DFT results

* CdHg2SeTe2 [P3m1, No. 156], +3.6% shear, axes [1-100] and [11-20]: PET-OMAD-S+D3(BJ) (machine-learned potential) (remark: without LO-TO splitting) highest optical phonon frequency at Γ 168 cm^-1